DFT results

1. amorphous SiO2 bearing 4.1 OH groups per square nanometer, F atom (in F5W; bonded to W; one of 5 alike) of reacted WF6 (split into F5W (on O) and F (on Si)), adsorption density 0.69 nm⁻²: HSE06 ΔSCF on r²SCAN+rVV10 geometries (remark: not checked against measurements; one small patch, and a learned potential made the glass; the surface is metastable, as it has a lower form; other products may be lower; less sure, as electrons probably drifted into a level that the hole pulls down) F 1s XPS chemical shift referenced to the F atom bonded to W in the free WF6 molecule -1.24 eV
2. hydroxylated α-Al2O3 (0001) facet with bridge-bonded OH at a surface concentration of 15.3/nm², F atom (in C5HF6O2, which has no bond to the surface; bonded to C; one of 6 alike) of reacted hexafluoroacetylacetone (enol) (split into C5HF6O2 (with no bond to the surface) and H (on O)), adsorption density 0.73 nm⁻²: HSE06 ΔSCF on r²SCAN+rVV10 geometries (remark: not checked against measurements; other products may be lower) F 1s core-level shift vs. C-bonded F lying 1.35 Å from its non-hydrogen neighbour in gaseous Hhfac -1.93 eV
3. Mo(110), with half a layer of O in threefold hollows (2×1), F atom (in F3S; bonded to S; F-S 1.63 Å) of reacted SF6 (split into F3S (on O) and 3 × F (on Mo)), coverage 0.89 per nm²: PBEsol ΔSCF on r²SCAN+rVV10 geometries (remark: not checked against measurements; other products may be lower) F 1s core-level shift (CLS) from F bound to S in gas-phase SF6 after conversion to the vacuum scale by adding the adsorbate-free surface's work function -3.38 eV
4. bare NiAl(110), F atom (bonded to 2 Al of the surface; one of 2 alike) of reacted NF3 (split into N (on Al and Ni) and 3 × F (on Al)), coverage 1.08 per nm²: RPBE ΔSCF on r²SCAN+rVV10 geometries (remark: not checked against measurements; other products may be lower) F 1s core-level shift (CLS) from F bound to N in gas-phase NF3 after conversion to the vacuum scale by adding the adsorbate-free surface's work function -4.94 eV